Calculations on the reaction Zr-O-H* + Sn(NMe2)4 → Zr-O-Sn(NMe2)3* + HNMe2 (next cycle's ligand exchange; following O-H* + ZrCl4 → O-ZrCl3* + HCl and then O-ZrCl3* + H2O → O-ZrCl2(OH)* + HCl and then O-ZrCl2(OH)* + H2O → O-ZrCl(OH)2* + HCl and then O-ZrCl(OH)2* + H2O → O-Zr(OH)3* + HCl; the grafted Zr is bonded to one O and one OH of the surface) on α-cristobalite SiO$_{2}$(101) surface with 4.9 single silanol groups/nm² (1.63 nm² supercell) with HSE06-D3(BJ)//r2SCAN+rVV10 (remark: r2SCAN+rVV10 missed its lab check on barriers; a barrierless path may exist) yield a ΔE‡ relative to the adsorbed reactants of 0.08 eV, an energy of the transition state with respect to the infinitely separated reactants of -1.45 eV, a reverse barrier height measured from the adsorbed product state of 0.70 eV and an effective barrier with desorption included (largest climb from any state to a later one along the reaction path) of 1.09 eV. With r2SCAN+rVV10, we obtain for the reaction O-H* + SiH3(NiPr2) → O-SiH3* + HNiPr2 (first ligand exchange) on Si(111), with one OH on each top Si atom (1.15 nm² cell) (remark: this method missed its lab check on barriers) a ΔE‡ relative to the adsorbed reactants of 0.37 eV, an energy of the transition state with respect to the infinitely separated reactants of -0.23 eV, a reverse barrier height measured from the adsorbed product state of 0.86 eV and an effective barrier with desorption included (largest climb from any state to a later one along the reaction path) of 0.37 eV. Calculations on the etch step (*Ge)GeCl3 + HCl(g) → *GeH + GeCl4(g) (HCl breaking the last Ge-Ge back bond) on H-covered Ge(111) with one adatom bound to each topmost Ge (1.25 nm² surface cell) with r2SCAN+rVV10 (remark: this method missed its lab check on barriers) yield a reaction barrier measured from the adsorbed initial state of 2.22 eV, an E$_{TS}$ (relative to separated reactants) of 1.98 eV, an activation energy of the reverse reaction starting from the adsorbed products of 1.78 eV and an effective barrier (largest energy rise from an earlier to a later state along the pathway, including desorption) of 2.22 eV.